Computed values

## N diffusion along the coincidence interface of Mo(110) with N-terminated WC-type TaN(0001), commensurate 15:14 interface supercell, rotated 0.4°, TaN strained 1.4%/-0.7%
GGA-PBEsol results
remark: the same calculation in r2SCAN missed its lab check; an idealized interface
[-111] diffusion activation energy, migration plus any defect formation: 2.35 eV
[1-12] diffusion activation energy, migration plus any defect formation: 2.35 eV
activation energy in the easiest direction minus the bulk value: 1.56 eV
difference between grain-boundary and bulk activation energies plus segregation energy (lowest-barrier direction): -0.47 eV